At the r2SCAN level, C₇Ge₅ (Cm) (biaxially strained by -1.2% in the (001) plane) shows a density of states within about 0.4 eV of the Fermi level of 0.171 states/eV per atom and a mean in-plane stress, positive in tension of -4.349 GPa.
At the GAM level, AgAl₁₅Mo₃Ni₂ (Cm) shows a density of states within about 0.4 eV of the Fermi level of 0.491 states/eV per atom.
At the HSE06 level, Fe₂Ni₉Pb (P4/mmm) shows a density of states within about 0.4 eV of the Fermi level of 0.257 states/eV per atom, a spin polarisation near the Fermi level of -0.47 % and a largest spin moment on one atom of 3.554 μB.
At the optB88-vdW level, NbS₈Ta₂Ti (P2/m) (strained +3.6% in shear between [100] and [001]) shows a density of states within about 0.4 eV of the Fermi level of 0.496 states/eV per atom.